Simulation summary

1. free-standing (0001) La₂O₃ slab (hexagonal, P-3m1) comprising 6 cation layers, orientation given for a 3.9 × 3.9 × 6.1 Å bulk cell, 2×2 slab cell, adsorbate-free: one-shot HSE06 on r2SCAN+rVV10 orbitals and geometries (remark: not checked against measurements) surface formation energy (mean of both faces) 0.72 J/m2, film energy relative to the bulk hexagonal (P-3m1) phase 200.8 meV per cation
2. formation of SiH₃* and H* from SiH₄* on the Co/Si-terminated CoSi(100) slab with PF₃ preadsorbed at a surface density of 4.3 nm⁻², lateral cell area: 1.17 nm²: harmonic transition-state theory on rev-vdW-DF2 (remark: this method missed its lab check on clean surfaces' barriers) decadic logarithm of the forward rate coefficient in s⁻¹ at 200 °C 12.0, decadic logarithm of the forward rate coefficient in s⁻¹ at 300 °C 12.2, decadic logarithm of the forward rate coefficient in s⁻¹ at 400 °C 12.3, log₁₀(k_−1/s⁻¹), reverse step, per site with θ = 1 for each reacting adsorbate, T = 300 °C 11.3, log10 of the reactive sticking probability at 300 °C, assuming no blocking by the layer 0.0